Within DFT-r2SCAN, an O atom (bonded to 1 Ga and 3 Zn; 3.65 Å from the defect) at an O vacancy (charge 0; the missing O was bonded to 2 Ga and 1 Zn; nearest metals Ga at 1.5 Å, Ga at 1.6 Å, Zn at 1.9 Å, Ga at 3.5 Å and Zn at 3.5 Å) in amorphous indium gallium zinc oxide with an atomic ratio of In:Ga:Zn = 1:3:2 (remark: such values missed their lab check; a learned potential made the glass) is found to have an oxygen-17 quadrupolar coupling C_Q of 4.05 MHz and an EFG asymmetry parameter η of 0.37. Within r2SCAN on r2SCAN+rVV10 geometries, a surface Ge atom (bonded to O and 2 Ge, and to F of the adsorbate; 1.7 Å below the adsorbate-free surface's top heavy atom) beside reacted ClF3 (split into ClF (with no bond to the surface) and 2 × F (on Ge)) on Ge(100)-(2×1) slab with one OH at the same end of every dimer in a row and one H at the opposite end (coverage = 0.78/nm2) (remark: other products may be lower) is found to have a Ge Bader charge (ground state) of 1.18 e and a Bader charge on core-ionised Ge, counting the hole's positive charge of 1.13 e. Within DFT-r2SCAN, PtAl2 (space group Fm-3m) (fluorite-type structure, under a constant hydrostatic tension of 2 GPa, in shear on (001) along [110], other stresses relaxed, stress and strain counted from the hydrostatic state) (remark: past the first instability in r2SCAN) is found to have a frequency of the softest non-translational phonon mode in a small supercell under 14% shear strain (negative values denote imaginary modes) of -1.13 THz, a frequency of the softest non-translational phonon mode in a small supercell under 17.5% shear strain (negative values denote imaginary modes) of -1.68 THz, a frequency of the softest non-translational phonon mode in a small supercell under 28% shear strain (negative values denote imaginary modes) of -2.34 THz and a frequency of the softest non-translational phonon mode in a small supercell under 42% shear strain (negative values denote imaginary modes) of -3.22 THz. A nearest-neighbor Sc$_\text{Ga}$–Mn$_\text{Ga}$ pair in α-gallium nitride (charge +1, spin 3/2, about Cs symmetry, nucleus: Ga with 4 N at 1.93 to 1.98 Å, 3.25 Å from the atom with the most spin, mean of 2 alike) was studied in r2SCAN on HSE06 geometries (remark: the isotropic part lacks core polarization; in a test radical the isotropic part was over 25% off the all-electron value), where its ⁶⁹Ga isotropic hyperfine coupling equals 11.8 MHz and its dipolar hyperfine coupling T(⁶⁹Ga) (A∥ = A$_{iso}$ + 2T) equals 0.65 MHz. A C atom (bonded to N and 3 C; C-N 1.49 Å, C-C 1.53 to 1.54 Å) of intact adsorbed W(NtBu)2(NMe2)2 on clean C54-TiSi$_{2}$(001) (coverage = 0.64/nm2) was studied in r2SCAN ΔSCF on r2SCAN+rVV10 geometries (remark: not checked against measurements; the thin slab distorts; the surface is metastable, as it has a lower form; partly dissociated, with a bond stretched by over 18%; a bond of the surface opens), where its core-level C 1s binding-energy shift (relative to C bonded to N and 3 C in gaseous W(NtBu)2(NMe2)2, after adding the adsorbate-free surface's work function) equals -1.63 eV, its initial-state part of the C 1s shift (relative to C bonded to N and 3 C in gaseous W(NtBu)2(NMe2)2, after adding the adsorbate-free surface's work function) equals 0.14 eV and its final-state (screening) part of the C 1s shift (relative to C bonded to N and 3 C in gaseous W(NtBu)2(NMe2)2, after adding the adsorbate-free surface's work function) equals -1.77 eV. N on P's site next to a vacancy of Ga in zinc-blende GaP (space group F-43m) (charge -1, spin 1, about C3v symmetry, nucleus: P with 3 Ga at 2.34 to 2.36 Å, with the most spin, mean of 3 alike) was studied in DD-PBE0 on HSE06 geometries, where its spin density integrated over the atom's Voronoi cell equals 0.433 electrons. An H atom (of a hydroxyl; nearest O at 0.970 and 2.44 Å; its O has In at 2.24 Å (which has 6 O), In at 2.25 Å (5 O), Zn at 2.27 Å (5 O)) at interstitial H (charge +1; as a hydroxyl; nearest metals In at 2.6 Å, In at 2.6 Å, Zn at 2.7 Å, Zn at 2.7 Å and In at 3.0 Å) in amorphous indium gallium zinc oxide with an atomic ratio of In:Ga:Zn = 5:1:6 was studied in HSE06 on r2SCAN geometries (remark: such values missed their lab check, which had only other elements; a learned potential made the glass), where its ²H NMR quadrupolar coupling parameter C_Q equals 0.292 MHz and its EFG asymmetry parameter η equals 0.05. Within DD-PBE0 on HSE06 geometries, a nearest-neighbor Mg$_\text{Al}$–Hf$_\text{Al}$ pair in α-alumina (charge -1, spin 1/2, about C3 symmetry, nucleus: Al with 6 O at 1.86 to 1.99 Å, 3.73 Å from the atom with the most spin) (remark: the isotropic part lacks core polarization) is found to have an isotropic ²⁷Al HFCC of -0.19 MHz and a b(²⁷Al) = (A$_{∥}$ − A$_{iso}$)/2 of 1.08 MHz. the MoO$_{2}$(CH$_{3}$)$_{2}$···Al(CH$_{3}$)$_{2}$Br product complex formed by gas-phase ligand exchange between MoO$_{2}$(CH$_{3}$)Br and Al(CH$_{3}$)$_{3}$ (spin singlet) was studied in ωB97X-D3(BJ), where its r(Al–Br) for the bond made in the reaction equals 2.46 angstrom and its MBO of the Al–Br bond that forms in the reaction equals 0.53. Within r2SCAN+rVV10, 19.6 O atoms nm⁻² on initially bare Si$_{0.5}$Ge$_{0.5}$(100) with p(2×2) buckled dimers (A = 1.23 nm² per surface cell) (remark: a rebuilt layer, which a real surface needn't reach; one random arrangement of the alloy) is found to have a ⟨q$_{Bader}$⟩ before modification, surface Si sites taking up 4 added O of 0.07 e and a mean net atomic charge (Bader) after modification, surface Si with 4 added O neighbors of 3.35 e. InAs (space group F-43m) (in shear on (111) along [-1-12], other stresses relaxed) was studied in DFT-PBEsol, where its true shear stress τ at γ = 35% equals 5.31 GPa. One impact of a neutral 25 eV Xe atom on amorphous SiO$_{2}$ covered with Si-CH$_{3}$ at 4.1 per 100 Å² (θ = 0°, aim point 0.1 Å from the topmost Si atom, impact parameters 1.28 Å to H at 1.7 Å above the top and 1.40 Å to C at 0.8 Å above the top, T = 0 K) was studied in r2SCAN molecular dynamics (remark: not checked against measurements; one trajectory, not a mean; a learned potential made the glass), where its angle of reflection θ$_{r}$ of Xe relative to the normal equals 31 degrees and its scattering angle θ of reflected xenon (from the direction of incidence) equals 149 degrees.